DFT results

| Crystal | Theory | Remark | Result |
|---|---|---|---|
| B1 ErAs(100) on cubic TaN(100) | r²SCAN+rVV10 | - | work of separation 1.39 J/m²; shortest distance across 2.34 Å; contact potential 0.967 eV |
| cubic Fe(100) on orthorhombic perovskite BaTiO3(100) | r²SCAN+rVV10 | this method failed a lab check: work of separation | work of separation 2.90 J/m² |
| cubic InAs(100) on orthorhombic RuP2(101) | r²SCAN+rVV10 | - | work of separation 1.96 J/m²; shortest distance across 2.25 Å; interface dipole 0.420 eV |
| P42/mbc SeO2(100) on P63/mmc WSe2(0001) | r²SCAN+rVV10 | - | work of separation 0.181 J/m²; shortest distance across 2.89 Å; interface dipole -0.0797 eV |
| tetragonal MoB(001) on high-temperature BaSiO3(001) | r²SCAN+rVV10 | this method failed a lab check: work of separation | work of separation 0.749 J/m² |
| monoclinic TaAs2(20-1) on orthorhombic SrN6(113) | r²SCAN+rVV10 | this method failed a lab check: work of separation | work of separation 0.440 J/m² |
| R-3 MgTiO3(01-12) on P21/m HfSe3(001) | r²SCAN+rVV10 | - | work of separation 0.376 J/m²; shortest distance across 3.03 Å; interface dipole 0.383 eV |
| hexagonal Al5C3N(0001) on zircon-type ZrSiO4(100) | r²SCAN+rVV10 | - | work of separation 1.02 J/m²; shortest distance across 1.88 Å; interface dipole 0.280 eV |
| face-centered cubic Al(100) on cubic CsCl(110) | r²SCAN+rVV10 | this method failed a lab check: work of separation | work of separation 0.274 J/m² |
| face-centered cubic Al(111) on cubic AcH2(111) | r²SCAN+rVV10 | - | work of separation 1.46 J/m²; shortest distance across 1.93 Å; contact potential 1.72 eV |
| Amm2 BaTiO3(100) on F-43m DyNiSb(100) | r²SCAN+rVV10 | - | work of separation 1.67 J/m²; shortest distance across 1.80 Å; interface dipole 0.226 eV |
| Fm-3m Au(100) on Ia-3 Ho2O3(110) | r²SCAN+rVV10 | this method failed a lab check: work of separation | work of separation 1.11 J/m² |
| cubic ScAuSn(110) on cubic ZnSe(110) | r²SCAN+rVV10 | - | work of separation 1.14 J/m²; shortest distance across 2.48 Å; interface dipole -0.209 eV |
| orthorhombic Bi2S3(100) on stannite-type Cu2CdSnTe4(101) | r²SCAN+rVV10 | - | work of separation 0.348 J/m²; shortest distance across 2.48 Å; interface dipole -0.721 eV |
| TiN(001) in contact with ZnO(11−20) | r²SCAN+rVV10 | this method failed a lab check: a work of adhesion's change between two substrates | work of separation 1.31 J/m²; work of adhesion (at most twice the metal's surface energy) 1.31 J/m²; contact angle 106 degrees |
| tetragonal Ba2TiSi2O8(110) on orthorhombic ScAlN2(100) [wurtzite (11-20)] | r²SCAN+rVV10 | - | work of separation 1.69 J/m²; shortest distance across 1.85 Å; interface dipole 1.84 eV |
| monoclinic MoO2(10-1) on trirutile-type Bi2MgO6(101) | r²SCAN+rVV10 | this method failed a lab check: work of separation | work of separation 3.45 J/m² |
| Fm-3m Au(111) on P6/mmm BaAg5(0001) | r²SCAN+rVV10 | - | work of separation 2.33 J/m²; shortest distance across 2.82 Å; contact potential 0.993 eV |
| bilayer Ta3SeI7 | r²SCAN+rVV10 | - | work of separation 0.274 J/m²; shear stiffness 12.1 GPa/nm; gap between the layers' outermost nuclei 3.16 Å |
| cubic BaS(100) on cubic Si(110), lattice match 2 | r²SCAN+rVV10 | - | work of separation 0.631 J/m²; shortest distance across 2.20 Å; interface dipole -2.89 eV |
| trigonal Mg3Nb6O11(0001) on cuprite Cu2O(111) | r²SCAN+rVV10 | - | work of separation 1.64 J/m²; shortest distance across 1.90 Å; interface dipole -1.12 eV |
| AgMg(110) on Ta2C(01−11) (anti-CdI2 structure) | r²SCAN+rVV10 | - | work of separation 2.33 J/m²; work of adhesion (at most twice the metal's surface energy) 2.18 J/m²; contact angle 0 degrees; spacing 2.26 Å |
| face-centered cubic Pd(100) on anti-K2NiF4-type Ca4P2O(001) | r²SCAN+rVV10 | this method failed a lab check: work of separation | work of separation 2.24 J/m² |
| hcp Er(10-10) on cubic ZnAl2O4(100) | r²SCAN+rVV10 | this method failed a lab check: work of separation | work of separation 3.95 J/m² |